Simulation summary

## low-temperature quartz SiO₂(0001) with 9.7 F per nm², etch step (*O)2SiF2 + ClF3(g) → (*O)SiF3 + *OClF2 (ClF3 breaking the Si-O back bond), 1.44 nm² surface cell
RPBE//r2SCAN+rVV10 results
remark: not checked against measurements
reaction energy (from the separated reactants to the product, at the best site found): 1.55 eV

## HfNI₃* → HfNI₂* + I* on Hf/N-terminated HfN(100)
RPBE//rev-vdW-DF2 results
remark: this method puts whole depositions too far uphill
reaction energy (each species adsorbed separately): -0.06 eV

## bond scission of adsorbed NH₂N that gives NHN* and H* on rhodium (100)
r2SCAN+rVV10//rev-vdW-DF2 results
remark: not checked against measurements
reaction energy (each species adsorbed separately): -0.75 eV

## CH₃N(CH₃)CH₂CHN(CH₃)CH₃* → CH₃N(CH₃)CH₂CH* + N(CH₃)₂* on Co/Si-terminated CoSi₂(110)
optB88-vdW//rev-vdW-DF2 results
remark: not checked against measurements
reaction energy (each species adsorbed separately): -0.89 eV

## SiCl₂I(ads) → SiClI(ads) + Cl(ads) on NiSi(010) (Ni/Si termination, b < a < c)
RPBE//rev-vdW-DF2 results
remark: not checked against measurements
reaction energy (each species adsorbed separately): -0.74 eV

## Langmuir–Hinshelwood step Al(CH₃CH(CH₂)CH₃)* + H* -> Al* + CH₃CH(CH₃)CH₃* over Al-terminated Ni₂Al₃(101̄1)
optB88-vdW//rev-vdW-DF2 results
remark: this method puts whole depositions too far uphill
reaction energy (each species adsorbed separately): 0.19 eV

## cyclo[C(CH₂)CHCHCHCH]* + O* → cyclo[C(CH)CHCHCHCH]* + OH* on Ir(100)
rev-vdW-DF2 results
remark: not checked against measurements
reaction energy (each species adsorbed separately): 0.08 eV

## Langmuir–Hinshelwood step N₂H₄* + I* → NH₂NH* + HI* on the (321) surface of Mo precovered with 5.4 I per nm², surface cell area 1.11 nm²
optB88-vdW//rev-vdW-DF2 results
remark: not checked against measurements; the layer rearranges into a higher form than its reference, and a lower one may exist
reaction energy (each species adsorbed separately): 0.98 eV

## amorphous GeS2, reaction Ge-S + HCl → Ge-Cl + H-S of one molecule with one Ge-S bond, lowest found in a search over such bonds
r2SCAN on r2SCAN+rVV10 geometries results
remark: the same calculation in r2SCAN+rVV10 missed its lab check on reaction energies; a learned potential made the glass; includes a settling of the glass itself
reaction energy (from the free gas and the empty glass, negative if favourable): -0.98 eV

## Langmuir–Hinshelwood step ZrCpCl3* + Al(CH₃)₂* → ZrCpCl2* + Al(CH₃)₂Cl* on D0_23-type ZrAl₃(110) with Al termination
RPBE//rev-vdW-DF2 results
remark: this method puts whole depositions too far uphill
reaction energy (each species adsorbed separately): -0.59 eV

## reaction Ru(tmm)(CO)* → Ru(tmm)* + CO* on Al/Ru-terminated RuAl(110), tmm: trimethylenemethane
r2SCAN+rVV10//rev-vdW-DF2 results
remark: this method puts whole depositions too far uphill; the slab's lower magnetic state isn't used
reaction energy (each species adsorbed separately): -0.19 eV

## otherwise H-covered Ge(110), reaction PH2* + H* → PH* + H2(g) (elimination from an adsorbed fragment; the group's H leaves with the other site's H) at two bonded surface atoms (Ge-PH2 and Ge-H), 1.36 nm² cell
r2SCAN+rVV10 results
remark: not checked against measurements; the path's product lies well above the lowest
reaction energy (to the separated products): 1.99 eV
reaction energy (to the adsorbed products, before desorption): 1.95 eV
desorption energy of the gaseous product: 0.04 eV